crystal & symmetry & method & enthalpy of mixing ΔH_mix from the I-4 end members AgZnVO4 and AgZnVS4 [meV/atom] \\
\hline
VZnAgSO3 & P1 & PBEsol+U & -28.53 \\